DFT results

We ran r²SCAN on a (110) film of PtAu3 (about 8 Å thick ({100} on the underlying cubic axes), with Cu for the outermost Au) and found that its E_vac − E_F is 4.67 eV.

We ran r²SCAN on Hf substituting for Ti (14-fold site) in Ti10Sn7 in P-31m (1 in 20) and found that its ΔE_sub is 0.09 eV.

When hexagonal CaPt2 in P63/mmc is calculated with SOGGA, the mean density of states in a window of roughly ±0.4 eV centred on E_F is 0.595 states/eV per atom.

We ran HSE06 on monoclinic ScSbO4 in P21/c and found that its electron band mass is 0.46 m_0.

We ran B3LYP on rhombohedral Li4OsH6 in R-3c and found that its computed maximum bandgap in the neighbourhood of the Fermi energy is 4.436 eV and its computed HOMO-LUMO gap is 4.436 eV.

When the (10-10) surface of BaRh2In in P63/mmc (4.0 Å film) is calculated with r2SCAN+D3(BJ)-ATM (remark: doubtful), the mean density of states in a window of roughly ±0.2 eV centred on E_F is 1.157 states/eV per atom.

We ran r2SCAN+SOC on the (001) surface of LaPdSn in Pnma (11.9 Å film) and found that its E_vac − E_F is 2.93 eV.

When a (010) slab of monoclinic CaMn2Bi2 in P21/m (4.0 Å thick film) is calculated with HSE06 (remark: not the ground state), the computed electronic band gap is 0.00 eV.

When a (101) slab of tetragonal Ru2CoAl3 in P4/mmm (8.4 Å thick film) is calculated with r2SCAN+SOC (remark: doubtful), the E_vac − E_F is 3.99 eV.

We ran r²SCAN on Sb substituting for As in chalcopyrite CdSnAs2 in I-42d (1 in 16) and found that its cell length a is 6.183 angstrom, its lattice constant c is 12.05 angstrom, its ⟨d_NN⟩ (dopant site, 4-fold coordination) is 2.786 angstrom and its relative change in mean atomic volume is 1.347 %.

When a neutral He interstitial in TlCu2InCl6 in R-3 (40-atom cell, from the pure elements) is calculated with MS0 (remark: doubtful: it includes the strain energy of another functional's geometry), the ΔE_f is 0.07 eV.

We ran r2SCAN+rVV10 on a (001) slab of monoclinic Y4PdNi in C2/c (5.1 Å thick film) and found that its surface energy γ is 1.11 J m-2.

We ran HSE06+D3 on a two-dimensional structure of monoclinic ordered In0.25Ga0.75Te0.5Se0.5 in Cm (2 layers thick) and found that its mean nearest-neighbour distance is 2.547 angstrom, its geometric thickness (center to center of the outermost atoms) is 13.72 angstrom and its average layer spacing d_avg is 8.565 angstrom.

We ran HSE06 on the (110) surface of Ag4SnSb in P4/mmm (10.5 Å film) and found that its computed electronic band gap is 0.00 eV.

When a two-dimensional structure of orthorhombic InAlS2Se in Cmc21 (2 layers thick) is calculated with r2SCAN+D3(BJ), the ionization energy is 6.86 eV.

When cubic NiCuAl2 in Fm-3m is calculated with HSE06, the mean density of states in a window of roughly ±0.4 eV centred on E_F is 0.184 states/eV per atom.